Simulation summary

At the optB86b-vdW level, monoclinic Bi2Sb2S2TeSe3 (space group Cm) (remark: doubtful: it includes the strain energy of another functional's geometry) shows an excess enthalpy over a mechanical mixture of Cm BiSbSTe2 and Cm BiSbSSe2 of -5.834 meV atom⁻¹.